Calculated properties

| compound | system | method | remark | thermochemical threshold energy at 0 K [eV] |
|---|---|---|---|---|
| gas-phase dissociative ionization e⁻ + SnH(OMe)2 → SnH(OMe) + OCH3⁺ (rearranged) + 2 e⁻ | - | ωB97M-V//ωB97X-D3(BJ) | not checked against measurements | 8.88 |
| HfF4⁺ + H2O + 2e⁻ channel in electron ionization of gas-phase HfF4(OH2) | - | B2GP-PLYP-D3(BJ)//ωB97X-D3(BJ) | not checked against measurements | 15.01 |
| the gas-phase ion-pair formation e⁻ + HiPr-fmd → CH3CHNHCHNCH(CH3)2⁺ + CH3⁻ + e⁻ | parent molecule: N,N'-diisopropylformamidine | PBE0-D3(BJ)//ωB97X-D3(BJ) | not checked against measurements | 9.21 |
| the gas-phase dissociative ionization e⁻ + InCl2(NiPr2) → InCl2 + NiPr2⁺ (rearranged) + 2 e⁻ | - | B2GP-PLYP-D3(BJ)//ωB97X-D3(BJ) | not checked against measurements | 7.56 |
| gas-phase ion-pair formation e⁻ + Ir(allyl)(CO) → Ir(CO)⁻ + allyl⁺ + e⁻ | - | ωB97M-V//ωB97X-D3(BJ) | not checked against measurements | 10.00 |
| gas-phase dissociative ionization e⁻ + GeHMeCl2 → GeMeCl2 + H⁺ + 2 e⁻ | - | CCSD(T)//ωB97X-D3(BJ) | not checked against measurements | 17.09 |
| GeO + Br⁺ + 2e⁻ channel in the electron ionization of gas-phase GeOBr | - | ωB97M-V//ωB97X-D3(BJ) | not checked against measurements | 12.49 |
| gas-phase dissociative electron attachment e⁻ + GeCpCl3 → GeCl3 + Cp⁻ | - | r2SCAN-D4//ωB97X-D3(BJ) | not checked against measurements | 0.62 |
| gas-phase dissociative electron attachment e⁻ + Mo(MeCp)(CO)2 → Mo(CO)2 + MeCp⁻ | - | r2SCAN-D4//ωB97X-D3(BJ) | not checked against measurements; a ground state's spin is unsure | 2.66 |
| gas-phase dissociative ionization e⁻ + ZrEtCl2 → ZrEtCl⁺ + Cl + 2 e⁻ | - | B2GP-PLYP-D3(BJ)//ωB97X-D3(BJ) | not checked against measurements | 11.71 |
| gas-phase ion-pair formation e⁻ + MoCl4(PMe3)2 → MoCl4(PMe3)⁻ + PMe3⁺ + e⁻ | - | PBE0-D3(BJ)//ωB97X-D3(BJ) | not checked against measurements | 6.40 |
| dissociative electron capture by gaseous C2H5 to give CH3CH⁻ and atomic hydrogen | parent molecule: ethyl radical | B2GP-PLYP-D3(BJ)//ωB97X-D3(BJ) | not checked against measurements | 4.27 |
| dissociative electron attachment to gas-phase MgClI yielding I⁻ and MgCl | - | PBE0-D3(BJ)//ωB97X-D3(BJ) | not checked against measurements | 0.36 |
| gas-phase ion-pair formation e⁻ + ZnEt(NHtBu) → ZnEt⁻ + NHtBu⁺ (rearranged) + e⁻ | - | PBE0-D3(BJ)//ωB97X-D3(BJ) | not checked against measurements | 7.39 |
| gas-phase dissociative ionization e⁻ + ZrCp(NMe2)2 → Zr(NMe2)2⁺ + Cp + 2 e⁻ | - | r2SCAN-D4//ωB97X-D3(BJ) | not checked against measurements | 9.68 |
| Cl-atom loss on electron ionization of gaseous IrCl2(NH2) (products: IrCl(NH2)⁺ + Cl + 2 e⁻) | - | ωB97M-V//ωB97X-D3(BJ) | not checked against measurements | 11.89 |